Crystal & Space group & Method & V/N [A^3/atom] \\
\hline
orthorhombic HfZrNi$_4$Cu$_6$ & Immm & DFT-PBEsol & 12.9 \\
hexagonal YAgSn & P6$_3$mc & DFT-PBEsol & 22.9 \\
tetragonal Ti$_6$Ga$_2$N & P4/mmm & DFT-PBEsol & 14.4 \\
monoclinic Mg$_6$Pt$_5$Ag & P2/m & DFT-PBEsol & 15.7 \\